Compound; System; Method; Remark; Result
amorphous phase of In-Ga-Zn-O with 2:1:3 cation stoichiometry; "O atom (bonded to 2 In, 1 Ga and 1 Zn; 2.53 Å from the defect) at interstitial H (charge +1; as a hydroxyl; nearest metals In at 2.5 Å, In at 2.6 Å, Ga at 2.6 Å, Zn at 2.7 Å and In at 2.7 Å)"; HSE06 on r²SCAN geometries; "such values missed their lab check; a learned potential made the glass"; C_Q (e²qQ/h) of ¹⁷O 2.49 MHz
β-ZrF4(100) with one added ZrF4 unit; reaction Zr(CH3COO)3* + F* + CH3COOH(g) → Zr(CH3COO)4* + HF(g) at the added Zr atom (originally bonded to 6 F), 1.54 nm² cell; HSE06-D3(BJ)//r²SCAN+rVV10; "not checked against measurements; a state may be metastable; crowded by its periodic images"; reaction energy of the ligand's uptake 0.19 eV